Computed values

According to r2SCAN+rVV10//rev-vdW-DF2, bond cleavage in N₂H₄* to yield NH₂NH* and H* on Ru(0001) with an acetylacetonate adlayer of 1.9 ligands nm⁻² (1.59 nm² cell, acac: acetylacetonate) (remark: the same calculation in rev-vdW-DF2 missed its lab check on clean surfaces' barriers; the barrier may be far too high, as the path may not begin at the reactant's lowest pose; any barrier to entering the layer is left out) has an energy of the transition state relative to the gas-phase reactant of -0.92 eV.
According to r2SCAN+rVV10//rev-vdW-DF2, the reaction H2O* → OH* + H* on Mo(110) precovered with 2.3 (Cp) per nm² (1.75 nm² cell) (remark: the same calculation in rev-vdW-DF2 missed its lab check on clean surfaces' barriers; any barrier to entering the layer is left out) has an energy of the transition state relative to the gas-phase reactant of -0.31 eV.